DFT-PBEsol predicts that RuCu8 (#139) has a V/N of 11.6 Å³ per atom.
BLYP predicts that VNi (#221) has a V/N of 12.9 Å³ per atom.